First-principles data

Ni₂Zr₃Ge₄ (space group C2/m, #12), (010) surface plane, 4.0 Å film
functional: PBEsol
work function: 4.28 eV